Simulation summary

| formula | space group | method | result | observed |
|---|---|---|---|---|
| Rb2NaInO3 | Cmme | r2SCAN shifted to the HSE06 gap | refractive index at 589 nm (along a) 1.79; refractive index at 589 nm (along b) 1.82; refractive index at 589 nm (along c) 1.80 | - |
| BPSe4 | P222 | r2SCAN+rVV10 shifted to the HSE06 gap | refractive index at 589 nm (along a) 2.85; refractive index at 589 nm (along b) 2.83; refractive index at 589 nm (along c) 2.72 | - |
| CuSeO3 | C2/m | r2SCAN+rVV10 shifted to the HSE06 gap | refractive index at 589 nm (at 33° from c) 1.89; refractive index at 589 nm (at 17° from a) 2.15; refractive index at 589 nm (along b) 2.28 | - |
| RbInSnCl4 | I4mm | r2SCAN+rVV10 shifted to the HSE06 gap | refractive index at 589 nm (across c) 2.82; refractive index at 589 nm (along c) 2.10 | - |
| C7H3Br2N | C2/m | r2SCAN+rVV10 shifted to the HSE06 gap | refractive index at 589 nm (at 29° from c) 1.57; refractive index at 589 nm (along b) 2.10; refractive index at 589 nm (at 17° from a) 2.10 | - |
| CsPuTeO6 | Imma | r2SCAN shifted to the HSE06 gap | refractive index at 589 nm (along a) 2.02; refractive index at 589 nm (along b) 2.35; refractive index at 589 nm (along c) 2.10 | - |
| KZn2TlSb2 | P-3m1 | r2SCAN+rVV10 shifted to the HSE06 gap | refractive index at 589 nm (across c) 4.84; refractive index at 589 nm (along c) 3.50 | - |
| Ba4Sm2Cu2O9 | P-4n2 | r2SCAN shifted to the HSE06 gap | refractive index at 589 nm (across c) 1.99; refractive index at 589 nm (along c) 2.35 | - |
| beta-Sr2SiO4 | - | r2SCAN shifted to the HSE06 gap | refractive index at 589 nm (at 13° from c) 1.73; refractive index at 589 nm (at 40° from a) 1.74; refractive index at 589 nm (along b) 1.76 | refractive index 1.728 (monoclinic, at 589 nm, least principal value) |
| NaSc2F7 | Cmmm | r2SCAN shifted to the HSE06 gap | refractive index at 589 nm (along a) 1.47; refractive index at 589 nm (along b) 1.48; refractive index at 589 nm (along c) 1.46 | - |
| NiCo2O6 | C2/m | r2SCAN+U+rVV10 shifted to the HSE06 gap | refractive index at 589 nm (at 36° from c) 2.71; refractive index at 589 nm (at 48° from a) 3.60; refractive index at 589 nm (at 15° from b) 3.63 | - |
| CsEr2Cu3Se5 | Cmcm | r2SCAN shifted to the HSE06 gap | refractive index at 589 nm (along a) 2.96; refractive index at 589 nm (along b) 2.98; refractive index at 589 nm (along c) 3.14 | - |
| RbSO3F | Pnma | r2SCAN shifted to the HSE06 gap | refractive index at 589 nm (along a) 1.49; refractive index at 589 nm (along b) 1.51; refractive index at 589 nm (along c) 1.50 | - |
| LaPuH2Cl4 | P-6m2 | r2SCAN+rVV10 shifted to the HSE06 gap | refractive index at 589 nm (across c) 1.93; refractive index at 589 nm (along c) 1.81 | - |
| K2AgNbS4 | Fddd | r2SCAN+rVV10 shifted to the HSE06 gap | refractive index at 589 nm (along a) 2.42; refractive index at 589 nm (along b) 2.34; refractive index at 589 nm (along c) 2.28 | - |
| SrLaAuTeSe2 | Cmcm | r2SCAN+rVV10 shifted to the HSE06 gap | refractive index at 589 nm (along a) 3.22; refractive index at 589 nm (along b) 3.06; refractive index at 589 nm (along c) 3.11 | - |